Computed values

In4PAs3 (R-3m), (10-10) surface, 3.4 Å film by DFT (LDA) (remark: doubtful: it includes the strain energy of another functional's geometry) => specific surface energy 0.72 J/m^2
LaIrAl2 (R3m, no. 160), substitutional Ni on the Al site (site 2 of 2), substitution level 1/16 by MACE-MPA-0 (machine-learned potential) => substitutional energy 0.19 eV
Zr6AgGa (Pm-3) by PET-MAD-S 1.6 (machine-learned potential) => cell volume per atom 21.1 Å³ per atom
CsRu2As2 (I4/mmm, no. 139) by optB88-vdW => DOS within ~0.4 eV of E_F 0.755 states/eV per atom
RbSr2BiO5 (Immm, no. 71) by DFT-r2SCAN => cell volume per atom 17.2 Å³ per atom
Ti2VSi6 (C222) by DFT-r2SCAN => DOS within ~0.2 eV of E_F 0.321 states/eV per atom
(10-10) PtAg5 surface (P-62m, no. 189), film thickness 12.8 Å by BEEF-vdW => workfunction 4.52 eV
TiPtSe3Te (Cm, no. 8) by optB88-vdW => DOS within ~0.4 eV of E_F 0.284 states/eV per atom
CsTlBr2 (R-3m, no. 166), substitutional S on the Br site, substitution level 1/14 by DFT-r2SCAN => total spin magnetic moment of the cell 1 Bohr magnetons, largest local spin magnetic moment μ_spin 0.512 Bohr magnetons
(10-10) Ti2Al surface (P6_3/mmc, no. 194), film thickness 11.7 Å by HSE12s (remark: doubtful: it includes the strain energy of another functional's geometry) => specific surface energy 2.47 J/m^2
Sc2Hf3Zr3N8 (Fmmm, no. 69) by PET-OMat-S (machine-learned potential) => Hill-averaged shear modulus G_H 153.6 GPa, VRH Young's modulus 378.5 GPa, Γ-point frequency of the computational cell's topmost phonon branch 533.9 cm⁻¹, formation energy referenced to the Pm-3m phases of ScZr3N4 and ScHf3N4 -1.943 meV/atom, Poisson's ratio (Voigt–Reuss–Hill average) 0.232, v_L (polycrystal) 7.031 km s⁻¹
Mo3Al2C (P4_132, no. 213), substitutional Pt on the Al site, dopant: Pt, 6.25% by DFT-HSE06 (remark: doubtful: the cells may differ in a second way, such as a distortion that only some of them made, so their differences needn't come from the stated change) => DOS within ~0.4 eV of E_F 0.453 states/eV per atom
Ca2Co3O8 (C2/m, no. 12) by DFT-PBEsol => DOS within ~0.4 eV of E_F 0.527 states/eV per atom, spin polarisation of the electronic states near the Fermi level -61.68 %, largest local spin magnetic moment μ_spin 0.737 Bohr magnetons
CsMgZn3As3 (Pmm2, no. 25) by DFT-r2SCAN => hole effective mass m_h* harmonically averaged over directions 0.327 m_0
YbB2 (P6/mmm), O substituting for B, 1 in 36 by DFT-PBEsol => substitutional energy -2.43 eV
(010) CaAs2 surface (P2_1/m, no. 11), film thickness 3.8 Å by DFT-r2SCAN => workfunction 4.09 eV
BaCa2MgSi2O8 (P-3), Na substituting for Ca, 1 in 6 by DFT-r2SCAN => unit cell dimension a 5.421 Å, unit-cell edge length c 6.842 Å, avg. dopant–NN distance (4 neighbors) 2.419 Å, change in average atomic volume 0.437 %
CdCl2-type anhydrous magnesium chloride, atomically thin sheet, number of layers: 2 by PBEsol+D3 => calculated energy band gap 5.88 eV; vs measured: bulk MgCl2 (R-3m): band gap = 9.2 eV
BiIn2Sb3Te9 (Cm) by HSE06+D3 => calculated energy band gap 0.28 eV
InGa2Te2Se (Cm, no. 8) by DFT-r2SCAN (remark: doubtful: it includes the strain energy of another functional's geometry) => E_f -0.51 eV per atom
(10-10) TaWGe surface (P-62m, no. 189), film thickness 6.1 Å by DFT-r2SCAN => avg. NN distance r_NN 2.586 Å, film thickness t from the outermost nuclear positions 4.372 Å, shortest interatomic contact 2.456 Å
(110) MnAgZn surface (P4/nmm, no. 129), film thickness 3.9 Å by DFT-r2SCAN => specific surface energy 1.60 J/m^2
Co2In3 (P-3m1) by DFT-r2SCAN => unit cell dimension a 4.400 Å, unit-cell edge length c 5.325 Å, crystal density 8.598 g cm⁻³, avg. NN distance r_NN 2.636 Å, shortest interatomic contact 2.632 Å
Al2SeS2 (Cc) by PET-MAD-S 1.6 (machine-learned potential) => Hill-averaged shear modulus G_H 23.21 GPa, VRH Young's modulus 56.94 GPa, Γ-point frequency of the computational cell's topmost phonon branch 498.5 cm⁻¹, formation energy referenced to the Imm2 phases of Al2S3 and Al2Se3 4.232 meV/atom, Poisson's ratio (Voigt–Reuss–Hill average) 0.227, v_L (polycrystal) 4.811 km s⁻¹
CuAl4 (I4/mmm, no. 139), substitutional Ge on the Al site (next to 8 Al and 4 Cu), dopant: Ge, 25% by WC => DOS within ~0.4 eV of E_F 0.392 states/eV per atom
Ag2SbS3 (Imm2, no. 44) by DFT-r2SCAN => cell volume per atom 24.1 Å³ per atom
SnGe3Se8 (C2, no. 5), neutral Ge vacancy defect (site 1 of 2), pure-element reservoirs, 36-atom supercell by DFT-r2SCAN => formation energy E_f 2.87 eV
(001) BaNiGe surface (Cmce, no. 64), film thickness 11.6 Å by DFT-PBEsol => specific surface energy 1.16 J/m^2
Mg2ZrIr3 (P2/m, no. 10), substitutional Ti on the Zr site, substitution level 1/8 by optB88-vdW (remark: doubtful: it includes the strain energy of another functional's geometry) => substitutional energy 0.15 eV
Ca4Ag4Bi3Sb (Pm, no. 6) by DFT-PBEsol => E_f -0.61 eV per atom
Ge2ZrF8 (C2/m, no. 12) by HSE06+BSE => lowest direct exciton binding energy 1.185 eV, optical gap (lowest bright exciton) 4.680 eV, refractive index at 589 nm including excitonic effects 1.831
Mg5Rh4Ga2 (P-1), (001) surface, 7.5 Å film by HISS => DOS within ~0.2 eV of E_F 0.307 states/eV per atom